Calculated properties

ScInN2 (Pmma) by r²SCAN → harmonic average of the effective mass of holes over crystal directions 0.750 m_e
LiScTe2 (R-3m) by PBEsol (remark: doubtful: the gap is so narrow that the bands may be inverted) → harmonic average of the effective mass of holes over crystal directions 0.258 m_e
Ca6Bi3IBr2 (C2/m) by AM05 → harmonic average of the effective mass of holes over crystal directions 0.332 m_e
AlAuHf (F-43m) by SCAN → harmonic average of the effective mass of holes over crystal directions 1.016 m_e
HgNa2S2Se2Sn (C2) by r²SCAN → harmonic average of the effective mass of holes over crystal directions 0.642 m_e, isotropic shear modulus μ (Hill approximation) 7.36 GPa, E_Hill 20.24 GPa, maximum zone-centre vibrational frequency of the computational cell 336.1 cm-1, mixing energy relative to Na2HgSnSe4 and Na2HgSnS4 in the I-4 structure 1.893 meV per atom, Hill-averaged Poisson ratio 0.375
GeHfO8Sn2 (C2/m) by LDA → harmonic average of the effective mass of holes over crystal directions 1.627 m_e
O8Se3Te (C2) by r²SCAN → harmonic average of the effective mass of holes over crystal directions 2.458 m_e, maximum zone-centre vibrational frequency of the computational cell 872.9 cm-1
ClH4Na5 (Immm) by PBEsol (remark: doubtful) → harmonic average of the effective mass of holes over crystal directions 1.712 m_e
CuLiO4Sc2 (R-3m), 1/1 superlattice by TASK (remark: doubtful) → harmonic average of the effective mass of holes over crystal directions 5.670 m_e
YCdInO4 (R3m) by r²SCAN → harmonic average of the effective mass of holes over crystal directions 1.903 m_e
BaSrAsBr (R3m) by LAK (remark: doubtful) → harmonic average of the effective mass of holes over crystal directions 1.739 m_e
FrLaS2 (P63/mmc) by LAK → harmonic average of the effective mass of holes over crystal directions 1.080 m_e
Bi2Ru3Ti2 (R3m) by optB88-vdW → harmonic average of the effective mass of holes over crystal directions 0.573 m_e
Pb3SSe2 (P-3m1) by LDA (remark: doubtful: the gap is so narrow that the bands may be inverted) → harmonic average of the effective mass of holes over crystal directions 0.111 m_e
BiLi2Rb4Sb (Amm2) by r²SCAN (remark: doubtful) → harmonic average of the effective mass of holes over crystal directions 2.651 m_e
BaO6SrTaTl (F-43m) by r2SCAN+D3(BJ)-ATM (remark: doubtful) → harmonic average of the effective mass of holes over crystal directions 0.621 m_e